{"compound": "CrPt4AuP", "space_group": "P4/mmm", "system": "on the lattice of CrPt4CoP", "method": "PET-OMat-S (machine-learned potential)", "c44 [GPa]": 68.21, "Voigt-Reuss-Hill Poisson ratio ν_VRH": 0.387, "longitudinal acoustic velocity (polycrystalline average) [km s⁻¹]": 5.027, "polycrystalline transverse sound velocity [km s⁻¹]": 2.162, "Debye temperature from elastic wave velocities [K]": 297.3}
{"compound": "ErOH", "space_group": "F-43m", "method": "MACE-MPA-0 (machine-learned potential)", "remark": "doubtful: the cell is unstable against strain in DFT", "shear modulus (VRH average) [GPa]": 70.08, "Hill-averaged Young's modulus [GPa]": 178.5, "c11 [GPa]": 237.8, "c12 [GPa]": 78.13, "c44 [GPa]": 64.25, "Voigt-Reuss-Hill Poisson ratio ν_VRH": 0.274}
{"compound": "tetragonal Ir1 Ni1", "space_group": "No. 141", "method": "DFT-HSE06", "Debye temperature from elastic wave velocities [K]": 417.4}
{"compound": "Li6H2ClF3", "space_group": "Cm", "method": "DFT-HSE06", "volume [Å^3/atom]": 10.1}
{"compound": "tetragonal Fe5 Ge7", "space_group": "No. 107", "method": "DFT-PBEsol", "density of states within about 0.4 eV of the Fermi energy [states/eV per atom]": 0.778, "spin polarization near the Fermi level [%]": -38.86, "maximum local spin moment [μ_B]": 1.239}
{"compound": "orthorhombic Ni1 W1", "space_group": "No. 51", "method": "DFT-HSE06", "remark": "without LO-TO splitting", "maximum zone-center phonon frequency (no LO-TO splitting) [cm-1]": 249}
{"compound": "cubic Al1 Fe2 Hf1", "space_group": "No. 225", "system": "+2% uniaxial strain along [110], other dimensions held", "method": "HISS", "magnetic moment [μ_B/atom]": 0.25}
{"compound": "tetragonal ordered Cs₁.₅Rb₀.₅Se", "space_group": "No. 122", "method": "DFT-r2SCAN", "relative energy E_rel (reference: P4̄m2 ordering) [meV/atom]": -1.403}
{"compound": "monoclinic Mg1 O7 Si2 Sn1", "space_group": "No. 5", "method": "DFT-r2SCAN", "average Sn-site bond length (6 nearest neighbors) [Å]": 2.066}
{"compound": "monoclinic Ag1 Bi1 Cu1 K4 Sb1", "space_group": "No. 8", "system": "+1.5% uniaxial strain along [001], other dimensions held", "method": "GW (G0W0 from r2SCAN)", "calculated band gap E_g [eV]": 1.71}
{"compound": "In3Ga2As5", "space_group": "C2", "method": "PBEsol+D3(BJ)", "calculated band gap E_g [eV]": 0.00}
{"compound": "trigonal B1 In3 N2 P2", "space_group": "No. 156", "method": "DFT-r2SCAN", "volume [Å^3/atom]": 17.1}